Formula  Symmetry  System  Functional  Remark  Result  measured
AlAg3  Pm-3m, no. 221  -  DFT (PBE)  -  density of states within about 0.4 eV of the Fermi level 0.302 states/eV per atom; shear modulus (Hill average) 28.10 GPa; Young's modulus (Hill average) 76.85 GPa; Poisson's ratio (Hill average) 0.368; longitudinal speed of sound in a polycrystal 3.975 km/s; transverse speed of sound in a polycrystal 1.818 km/s  -
ordered In0.5Ga0.5P0.5As0.5  P3m1, no. 156  (11-20) surface plane, d_slab = 8.1 Å  HSEsol  -  ionization potential 5.7 eV  -
TiNiSi  F-43m  (110) surface, 7.8 Å film  DFT (PBEsol)  -  surface energy 2.6 J/m²  -
TiIrO4  Cmmm  N substituting for O (next to 2 Ir and 1 Ti), 12.5% N  DFT (r2SCAN)  -  lattice constant a 6.457 Å; lattice constant b 6.541 Å; lattice constant c 3.039 Å; mean distance from the doped site to its 3 nearest neighbours 1.971 Å; change in volume per atom 0.915 %  -
NbWMo  Fmm2, no. 42  (1 0 0) surface plane, d_slab = 7.9 Å  DFT (PBE)  doubtful: it includes the strain energy of another functional's geometry  surface energy 3.4 J/m²  -
ordered W0.5Mo0.5S1.5Se0.5  P3m1, no. 156  point defect Fe_Mo, 1/4 substitution  r2SCAN+D3(BJ)  -  lattice constant a 3.206 Å; lattice constant c 12.43 Å; mean distance from the doped site to its 6 nearest neighbours 2.353 Å; change in volume per atom -0.356 %  -
Co2Cu  I4/mmm, no. 139  (1 0 0) surface plane, d_slab = 5.1 Å  DFT (PBE)  -  calculated band gap 0.0 eV  -
ScSbO4  I-4, no. 82  -  DFT (PBE)  -  calculated widest gap near the Fermi level 3.774 eV; calculated gap between filled and empty levels 3.774 eV  -
ThSiO4  I41/amd, no. 141  (1 1 0) surface plane, d_slab = 10.1 Å  DFT-LDA  -  calculated band gap 4.1 eV  -
ScSn3  P63/mmc, no. 194  (0001) surface plane, d_slab = 8.4 Å  vdW-DF-cx  doubtful: it includes the strain energy of another functional's geometry  surface energy 0.6 J/m²  -
GaAlInP2As  Cm  -  DFT (r2SCAN)  -  hole mass (harmonic mean over directions) 0.235 m_e; energy of mixing from GaAl2P2As and GaIn2P2As in the Cm structure 12.02 meV/atom  -
In  Im-3m  (111) surface, 14.3 Å film  PBE+D3(BJ)  doubtful  density of states within about 0.2 eV of the Fermi level 0.428 states/eV per atom  -
Cd2SnO4  -  slab cut parallel to the (010) plane, thickness ~10 Å, Zn replacing the outermost Cd atoms  DFT (PBE)  -  electron affinity 5.7 eV  -
SnGeSTe  R3m  In substituting for Ge, 1 in 7  rev-vdW-DF2  doubtful  substitution energy 0.0 eV  -
NiO  Fm-3m  (110) surface, 8.7 Å film  DFT (PBEsol)  doubtful  work function 4.6 eV  NiO (NaCl type, Fm-3m): work function = 5.55 eV
ordered InSe0.75S0.25  Pmn21, no. 31  two-dimensional crystal, layer number N = 1  PBE+D3(BJ)  -  mean electron effective mass 0.20 electron masses  -
ordered KCl0.5Br0.5  R-3m, no. 166  (11-20) surface plane, d_slab = 8.8 Å  DFT (PBE)  -  surface energy 0.2 J/m²  -
ZnAlInSe4  I-4, no. 82  -  DFT (PBE)  -  elastic constant C44 24.68 GPa; highest zone-centre vibration of the computed cell 346.9 cm⁻¹; energy of mixing from ZnIn2Se4 and ZnAl2Se4 in the I-4 structure 1.879 meV/atom; Poisson's ratio (Hill average) 0.253; longitudinal speed of sound in a polycrystal 3.581 km/s; transverse speed of sound in a polycrystal 2.059 km/s  -
TaP  P-6m2, no. 187  (11-20) surface plane, d_slab = 6.6 Å  DFT (PBEsol)  -  mean distance to the nearest neighbour 2.463 Å; distance between the film's outermost nuclei 5.103 Å; shortest distance between two atoms 2.440 Å  -
Li  Im-3m  -  WC  -  density of states within about 0.4 eV of the Fermi level 0.485 states/eV per atom  -
VWSi4  Cmmm  (010) surface, 7.8 Å film  DFT (PBEsol)  -  surface energy 2.5 J/m²  -
ordered Ta0.5Nb0.5C  R-3m, no. 166  (11-20) surface plane, d_slab = 7.9 Å  DFT (PBEsol)  -  surface energy 3.6 J/m²  -
ordered Ge0.5Si2.5C  Amm2, no. 38  -  DFT (PBEsol)  -  density of states within about 0.4 eV of the Fermi level 0.174 states/eV per atom  -
Ag2Cd  Immm, no. 71  -  DFT (PBE)  -  formation energy -0.1 eV per atom  -